- Ca$_2$Au$_2$Pb (space group No. 127): r²SCAN states at Fermi level with spin-orbit coupling 0.41 per eV per atom
- OsBr5Cl (space group P-1): r2SCAN+rVV10 shifted to the HSE06 gap refractive index at long wavelengths 3.15, electronic permittivity 9.95, refractive index at 589 nm 3.25, birefringence at long wavelengths 1.490, birefringence at 589 nm 1.821, onset of direct absorption at 1 per μm 0.79 eV
- Ca$_2$PdAg (space group No. 225): r²SCAN plasma frequency 5.58 eV, rms Fermi velocity 7.62 ×10⁵ m/s, resistivity times mean free path 13.7 ×10⁻¹⁶ Ω m²
- Zr$_4$VN$_4$ (space group No. 87): r²SCAN states at the Fermi level 0.18 per eV per atom
- TlCoF$_5$ (space group No. 15): r2SCAN+U electron density of states mass 0.58 m_e, effective density of conduction states at 300 K 1.1e+19 per cm³, distance to the next conduction band of its spin 1.16 eV, hole density of states mass 22 m_e, effective density of valence states at 300 K 2.6e+21 per cm³, distance to the next valence band of its spin 0.00 eV
- TaV$_3$Mo$_8$ (space group No. 65): r²SCAN states at Fermi level with spin-orbit coupling 0.57 per eV per atom
- C$_2$H$_7$MnO$_8$P (space group No. 14): r2SCAN+U+rVV10 electrons per atom (filled shells, Mn 3d) 5.2, band centre from the valence band top (filled shells, Mn 3d) -1.93 eV, electrons per atom (filled shells, H 1s) 0.4, band centre from the valence band top (filled shells, H 1s) -7.94 eV, electrons per atom (filled shells, C 2p) 2.2, band centre from the valence band top (filled shells, C 2p) -6.53 eV
- BaAuZn$_2$Al (space group No. 44): r²SCAN interband ε2 (3 eV) 8.7, interband ε2 (5 eV) 4.4
- NaTlTiO$_3$ (space group No. 15): r²SCAN theoretical band gap 3.3 eV
- BiAlS$_3$ (space group No. 40): r2SCAN+rVV10 theoretical least direct gap 2.50 eV, theoretical band gap with spin-orbit coupling 1.67 eV
- LaPt2Al (space group Pnma): r²SCAN electrons per atom (filled shells, La 5d) 2.0, band centre from the Fermi level (filled shells, La 5d) -3.15 eV, electrons per atom (filled shells, La 4f) 0.2, band centre from the Fermi level (filled shells, La 4f) -2.46 eV, electrons per atom (filled shells, Pt 5d) 9.0, band centre from the Fermi level (filled shells, Pt 5d) -3.54 eV
- Cs$_2$Li$_4$BiAs (space group No. 25): r2SCAN+rVV10 electrons per atom (filled shells, Cs 5p) 6.0, band centre from the valence band top (filled shells, Cs 5p) -10.01 eV, electrons per atom (filled shells, Bi 6s) 1.7, band centre from the valence band top (filled shells, Bi 6s) -9.82 eV, electrons per atom (filled shells, Bi 6p) 4.9, band centre from the valence band top (filled shells, Bi 6p) -1.25 eV